First-principles data

PW6B95-D3(BJ)//ωB97X-D3(BJ) gives the gas-phase protolysis Cu(hfac)(vtms) + CH3OH → Cu(CH3O)(vtms) + Hhfac (Hhfac: hexafluoroacetylacetone (enol), hfac: hexafluoroacetylacetonate, vtms: vinyltrimethylsilane, SiC5H12) (remark: the same calculation in ωB97M-V missed its lab check on transition metals' reaction enthalpies) a heat of reaction ΔH at 298 K of 139.0 kJ/mol. ωB97M-V//ωB97X-D3(BJ) predicts that the gas-phase abstraction TaH3Cp2 + Br → TaH2Cp2 + HBr (remark: this method missed its lab check on transition metals' reaction enthalpies; strong spin-orbit coupling is left out) has a heat of reaction ΔH at 298 K of -99.1 kJ/mol, a ΔG_rxn (100 °C, 1 bar) of -110.7 kJ/mol, a ΔG_rxn (200 °C, 1 bar) of -113.8 kJ/mol, a ΔG_rxn (300 °C, 1 bar) of -116.9 kJ/mol and a ΔG_rxn (400 °C, 1 bar) of -119.9 kJ/mol. PBE0-D3(BJ)//ωB97X-D3(BJ) gives the gas-phase oxidative addition Rh(hfac)(CO)2 + CH3CH2I → Rh(C2H5)(hfac)I(CO)2 (hfac: hexafluoroacetylacetonate) (remark: the same calculation in ωB97M-V missed its lab check on transition metals' reaction enthalpies) a heat of reaction ΔH at 298 K of -7.1 kJ/mol.